First-principles data

* YTaO4 (100) surface [P2_1], film thickness 10.2 Å: DFT-PBEsol ionization potential (IP) 6.81 eV
* Zr4Al2CN [P-3m1]: DFT (LDA) density of states N(E) averaged over approximately E_F ± 0.4 eV 0.374 states/eV per atom